- initially bare RuAl(110), after adsorbing 8.0 Br per nm², 1.00 nm² cell: r2SCAN+rVV10 (remark: r2SCAN+rVV10's magnetism here may be an artefact; this method missed its lab check on level shifts) work function 4.65 eV, work function change relative to the unmodified surface -0.18 eV
- Al (space group Fm-3m), isolated 1.79 nm thick (100) slab, 9-layer slab: RPBE on rescaled r2SCAN geometries (remark: this method missed its lab check on elements' work functions) work function 4.17 eV
- Ni₂Si (space group Pnma), freestanding [001]-oriented nanowire, 0.64 nm in diameter,, 21 atoms/cell, cell formula Ni₁₄Si₇: r2SCAN (remark: this method missed its lab check on elements' work functions; counted from a Fermi level inside its gap) work function 4.67 eV
- CO on Al₃Sc(111) with mixed Al/Sc termination, supercell area of 1.16 nm²: rev-vdW-DF2 (remark: at best metastable in rev-vdW-DF2) φ (coverage 0.9 nm⁻²) 4.65 eV, mean Bader charge per adsorbate at 0.9 per nm² -0.36 e, φ (coverage 12.1 nm⁻²) 5.89 eV, φ (coverage 13.8 nm⁻²) 5.93 eV, mean Bader charge per adsorbate at 13.8 per nm² -0.46 e
- SiCl adsorbate layer on the Si termination of HfSi(210) (axis convention b < c < a), supercell area of 1.07 nm²: rev-vdW-DF2 (remark: lies above a mixture of thinner and denser layers in rev-vdW-DF2) φ (coverage 5.6 nm⁻²) 5.43 eV, mean Bader charge per adsorbate at 5.6 per nm² -0.34 e
- pseudomorphic Rh on monolayer h-BN, coverage of 1 monolayer: r2SCAN+rVV10 work function 5.72 eV, nearest-neighbour distance between first-layer atoms and substrate N atoms 3.44 Å, Bader atomic charge averaged over the first layer 0.00 e, magnitude of the topmost atomic layer's Hirshfeld magnetic moment per atom (spin only) 1.18 μ_B, first moment of the top layer's d-projected DOS relative to E_F -1.99 eV
- NiSi₂ (space group Fm-3m), isolated 0.45 nm thick (100) slab, atomic layers: 3, termination: Si on both faces: RPBE on rescaled r2SCAN geometries (remark: this method missed its lab check on elements' work functions) work function 4.58 eV
- Al-terminated γ-TiAl(110) bearing a CH₃CH(CH₂)CH₃ adlayer, supercell area of 1.37 nm²: rev-vdW-DF2 (remark: the surface itself rearranges) φ (coverage 3.7 nm⁻²) 4.20 eV, mean Bader charge per adsorbate at 3.7 per nm² -0.77 e, φ (coverage 4.4 nm⁻²) 3.84 eV, mean Bader charge per adsorbate at 4.4 per nm² -0.80 e, φ (coverage 5.1 nm⁻²) 3.88 eV, mean Bader charge per adsorbate at 5.1 per nm² -0.79 e
- V grown pseudomorphically on Ir(110), 2 ML: r2SCAN+rVV10 work function 3.95 eV, nearest-neighbour distance between first-layer atoms and substrate Ir atoms 2.63 Å, Bader atomic charge averaged over the first layer 0.68 e, magnitude of the topmost atomic layer's Hirshfeld magnetic moment per atom (spin only) 1.60 μ_B, first moment of the top layer's d-projected DOS relative to E_F 0.65 eV
- Mo₃Si (space group Pm-3n), isolated 0.46 nm thick (111) slab, atomic layers: 7, termination: Si on both faces: PBEsol on rescaled r2SCAN geometries (remark: this method missed its lab check on elements' work functions) work function 4.18 eV
- F/Mo(110) with 4.8 F atoms nm⁻² adsorbed on the originally clean surface, 0.84 nm² supercell: RPBE//r2SCAN+rVV10 (remark: r2SCAN+rVV10 missed its lab check on level shifts) work function 4.47 eV, work function change relative to the unmodified surface 0.09 eV
- Ir (space group Fm-3m), free-standing 0.68 nm thick (110) film, 5 atomic layers, with 9.5 Cl atoms/nm² adsorbed in an ordered layer on the top face: RPBE on rescaled r2SCAN geometries (remark: this method missed its lab check on elements' work functions) work function Φ averaged over both faces 5.37 eV
- C₆H₆ adlayer on the Si-terminated (10-11) surface of hexagonal MoSi₂, supercell area of 1.78 nm²: rev-vdW-DF2 φ (coverage 3.9 nm⁻²) 4.39 eV, mean Bader charge per adsorbate at 3.9 per nm² -0.14 e
- adlayer of Cp on Ru(10-15), supercell area of 1.69 nm²: rev-vdW-DF2 φ (coverage 4.1 nm⁻²) 4.01 eV, mean Bader charge per adsorbate at 4.1 per nm² -0.43 e
- CH₃O adlayer on the Ni/Si-terminated NiSi(010) surface (b < a < c), supercell area of 1.16 nm²: rev-vdW-DF2 φ (coverage 5.2 nm⁻²) 3.89 eV, mean Bader charge per adsorbate at 5.2 per nm² -0.82 e, φ (coverage 6.9 nm⁻²) 3.80 eV, mean Bader charge per adsorbate at 6.9 per nm² -0.81 e
- CuAl₂ (space group I4/mcm), isolated 1.84 nm thick (110) slab, 17-layer slab, Al-terminated on both sides, outermost Al–Al interlayer spacing 1.35 Å before relaxation, ordered H adlayer on the top surface at 4.9 atoms/nm²: r2SCAN (remark: this method missed its lab check on elements' work functions) work function Φ averaged over both faces 4.37 eV
- an adlayer of atomic P on Al/Ni-terminated NiAl(110), 0.94 nm² cell: rev-vdW-DF2 φ (coverage 1.1 nm⁻²) 5.02 eV, mean Bader charge per adsorbate at 1.1 per nm² -1.04 e, φ (coverage 4.3 nm⁻²) 5.43 eV, mean Bader charge per adsorbate at 4.3 per nm² -0.90 e, φ (coverage 6.4 nm⁻²) 5.54 eV, mean Bader charge per adsorbate at 6.4 per nm² -0.75 e
- Cl/Cu(110) with 8.4 Cl atoms nm⁻² adsorbed on the originally clean surface, 0.72 nm² supercell: RPBE//r2SCAN+rVV10 (remark: r2SCAN+rVV10 missed its lab check on level shifts) work function 5.77 eV, work function change relative to the unmodified surface 1.48 eV
- adlayer of RhCp on Rh(111), supercell area of 1.57 nm²: rev-vdW-DF2 φ (coverage 0.6 nm⁻²) 4.70 eV, mean Bader charge per adsorbate at 0.6 per nm² 0.28 e, φ (coverage 1.9 nm⁻²) 3.92 eV, mean Bader charge per adsorbate at 1.9 per nm² 0.15 e, φ (coverage 2.5 nm⁻²) 3.83 eV, mean Bader charge per adsorbate at 2.5 per nm² 0.12 e
- Cl/Pt(111) with 15.0 Cl atoms nm⁻² adsorbed on the originally clean surface, 0.80 nm² supercell: RPBE//r2SCAN+rVV10 (remark: a rebuilt layer, which a real surface needn't reach; r2SCAN+rVV10 missed its lab check on level shifts; r2SCAN+rVV10's magnetism here may be an artefact) work function 6.77 eV, work function change relative to the unmodified surface 1.27 eV
- oxygen adatom layer on the silicon-terminated (111) surface of TiSi₂ in the C54 structure, supercell area of 1.36 nm²: rev-vdW-DF2 (remark: the surface itself rearranges; at best metastable in rev-vdW-DF2; may be far too high, as forms that rebuild the surface were set aside) φ (coverage 18.4 nm⁻²) 6.65 eV, mean Bader charge per adsorbate at 18.4 per nm² -1.52 e
- pseudomorphic Pd on Ta(110), 2 monolayers: r2SCAN+rVV10 work function 5.39 eV, nearest-neighbour distance between first-layer atoms and substrate Ta atoms 2.65 Å, Bader atomic charge averaged over the first layer -0.41 e, magnitude of the topmost atomic layer's Hirshfeld magnetic moment per atom (spin only) 0.00 μ_B, first moment of the top layer's d-projected DOS relative to E_F -1.42 eV
- Cu grown pseudomorphically on V(100), 2 ML: r2SCAN+rVV10 (remark: the slab's magnetism may be an artefact) work function 3.88 eV, shortest adlayer–V(substrate) interatomic distance, first adlayer 2.57 Å, Bader atomic charge averaged over the first layer -0.45 e, magnitude of the topmost atomic layer's Hirshfeld magnetic moment per atom (spin only) 0.00 μ_B, first moment of the top layer's d-projected DOS relative to E_F -2.53 eV
- CH₃C on IrAl(110) with mixed Al/Ir termination, supercell area of 1.02 nm²: rev-vdW-DF2 (remark: at best metastable in rev-vdW-DF2; a forced packing, past saturation) φ (coverage 11.7 nm⁻²) 3.14 eV, mean Bader charge per adsorbate at 11.7 per nm² -0.82 e
- epitaxial Al film lattice-matched in plane to bare Ta-terminated θ-TaN(0001), 2 ML: r2SCAN+rVV10 (remark: the slab's magnetism may be an artefact) work function 4.28 eV, nearest-neighbour distance between first-layer atoms and substrate Ta atoms 2.84 Å, Bader atomic charge averaged over the first layer 0.13 e, magnitude of the topmost atomic layer's Hirshfeld magnetic moment per atom (spin only) 0.00 μ_B
- PtAl (space group P213), free-standing 0.48 nm diameter [100] nanowire, 6 atoms per repeat, as Al3Pt3: r2SCAN (remark: this method missed its lab check on elements' work functions; partly reconstructed from the ideal cut) work function 4.50 eV
- single Ni atom on free-standing graphene with a single C vacancy (biaxial tension, 2%), adsorbed state, 71-atom supercell of the sheet: r2SCAN+rVV10 Φ (atom side) 4.19 eV
- Ni₂Al₃(10-11)-Al surface carrying an atomic I adlayer, supercell area of 1.21 nm²: rev-vdW-DF2 φ (coverage 0.8 nm⁻²) 4.08 eV, mean Bader charge per adsorbate at 0.8 per nm² -0.73 e, φ (coverage 1.7 nm⁻²) 4.24 eV, mean Bader charge per adsorbate at 1.7 per nm² -0.73 e, φ (coverage 2.5 nm⁻²) 4.45 eV, mean Bader charge per adsorbate at 2.5 per nm² -0.72 e
- CsCl-type RuSi(110) (Ru/Si-terminated) with an atomic H adlayer, supercell area of 0.97 nm²: rev-vdW-DF2 φ (coverage 8.2 nm⁻²) 5.39 eV, mean Bader charge per adsorbate at 8.2 per nm² -0.14 e, φ (coverage 10.3 nm⁻²) 5.34 eV, mean Bader charge per adsorbate at 10.3 per nm² -0.14 e, φ (coverage 12.3 nm⁻²) 5.13 eV, mean Bader charge per adsorbate at 12.3 per nm² -0.14 e
- TaN (space group P-6m2), free-standing 0.44 nm thick (11-20) film, 3 atomic layers: RPBE on rescaled r2SCAN geometries (remark: this method missed its lab check on elements' work functions) work function 4.23 eV
- atomic nitrogen adsorbed as a layer on Ni(111), supercell area of 0.85 nm²: rev-vdW-DF2 (remark: at best metastable in rev-vdW-DF2; lies above a mixture of thinner and denser layers in rev-vdW-DF2) φ (coverage 16.5 nm⁻²) 7.35 eV, mean Bader charge per adsorbate at 16.5 per nm² -0.54 e
- NH adlayer on Si-terminated CoSi₂(111), supercell area of 1.12 nm²: rev-vdW-DF2 φ (coverage 0.9 nm⁻²) 4.85 eV, mean Bader charge per adsorbate at 0.9 per nm² -1.28 e